Formula; Space group; Case; Theory; Remark; Result
Fe4V3; I4/mmm; (001) in-plane biaxial strain of +2%; DFT-PBEsol; doubtful; "electronic DOS in a window of about ±0.2 eV centered on the Fermi energy 0.589 states/eV per atom; spin polarization around the Fermi energy -0.67 %; largest atomic spin magnetic moment 2.086 Bohr magnetons; strain energy 10.01 meV/atom; average in-plane stress (σ_xx + σ_yy)/2 (tensile > 0) 6.842 GPa"
La2Pd2Au3; C2/m; -; rMS-RPBEl; -; electronic DOS in a window of about ±0.2 eV centered on the Fermi energy 0.430 states/eV per atom
Cd4PdCa5; P4/mmm; -; DFT-r2SCAN; doubtful: the k-mesh, or the interpolation on it, may be too coarse; electronic DOS in a window of about ±0.2 eV centered on the Fermi energy 0.645 states/eV per atom
TaSnTiSe6; P3m1; -; optB88-vdW; -; electronic DOS in a window of about ±0.2 eV centered on the Fermi energy 0.348 states/eV per atom
Cr2Ta5; C2/m; cell parameters taken from Ta5Mo2; DFT-r2SCAN; -; "electronic DOS in a window of about ±0.2 eV centered on the Fermi energy 0.976 states/eV per atom; G_Hill 54.81 GPa; VRH Young's modulus 148.2 GPa; isotropic Poisson ratio (VRH) 0.352; longitudinal acoustic velocity (polycrystalline average) 4.158 km s⁻¹; transverse sound velocity v_t of the polycrystalline aggregate 1.989 km s⁻¹"
Au4Nb; I4/mmm; -; PBEsol+SOC; -; electronic DOS in a window of about ±0.2 eV centered on the Fermi energy 0.486 states/eV per atom
Ca2CoRh3; R-3m; -; DFT-PBEsol; -; "electronic DOS in a window of about ±0.2 eV centered on the Fermi energy 1.063 states/eV per atom; spin polarization around the Fermi energy -35.90 %; largest atomic spin magnetic moment 1.335 Bohr magnetons"
Ta4HfC3N; Cm; ε_[100] = -0.5%, uniaxial; LDA (VWN); -; electronic DOS in a window of about ±0.2 eV centered on the Fermi energy 0.433 states/eV per atom